Formula	Symmetry	Theory	Result
tetragonal Sn<sub>3</sub>CuPt<sub>4</sub>Ba<sub>2</sub>	#115	DFT (r2SCAN)	resistivity times mean free path along worst axis 32.3 ×10⁻¹⁶ Ω m²
Li2Pt	P6/mmm	DFT (r2SCAN)	resistivity times mean free path along worst axis 26.3 ×10⁻¹⁶ Ω m²
Fe6CoRh5	Immm	DFT (r2SCAN)	resistivity times mean free path along worst axis 12.0 ×10⁻¹⁶ Ω m²; spin polarisation of current 53 %
monoclinic La<sub>4</sub>SiPSe<sub>2</sub>	#10	r2SCAN+rVV10	resistivity times mean free path along worst axis 31.5 ×10⁻¹⁶ Ω m²
monoclinic La<sub>4</sub>PNSe<sub>2</sub>	#10	r2SCAN+rVV10	resistivity times mean free path along worst axis 34.2 ×10⁻¹⁶ Ω m²
orthorhombic Sn<sub>3</sub>Ru<sub>2</sub>	#54	DFT (r2SCAN)	resistivity times mean free path along worst axis 686 ×10⁻¹⁶ Ω m²
orthorhombic InMg<sub>2</sub>Ba<sub>3</sub>	#65	DFT (r2SCAN)	resistivity times mean free path along worst axis 28.7 ×10⁻¹⁶ Ω m²
tetragonal NiMg<sub>8</sub>	#139	DFT (r2SCAN)	resistivity times mean free path along worst axis 14.3 ×10⁻¹⁶ Ω m²
orthorhombic Nb<sub>5</sub>B<sub>2</sub>S<sub>2</sub>	#64	DFT (r2SCAN)	resistivity times mean free path along worst axis 28.3 ×10⁻¹⁶ Ω m²
Mg8CuIn2	Immm	DFT (r2SCAN)	resistivity times mean free path along worst axis 15.4 ×10⁻¹⁶ Ω m²
La2AgGa10	I4/mmm	DFT (r2SCAN)	resistivity times mean free path along worst axis 86.9 ×10⁻¹⁶ Ω m²
monoclinic Ti<sub>6</sub>BN<sub>3</sub>	#11	DFT (r2SCAN)	resistivity times mean free path along worst axis 49.7 ×10⁻¹⁶ Ω m²